First-principles data

At the the study of adsorption in the RPA (on RPBE's orbitals and r2SCAN's structures) level, the (010) surface of BaAg2SiO4 [I222] (sites: 1) shows an adsorption energy of CO in the RPA of -0.23 eV.
According to RPA, on RPBE's structures, cubic Ti₃WC₄(100) surface [Pm3̄m, No. 221] (sites: 2) has an adsorption energy of CO in the RPA of -0.10 eV.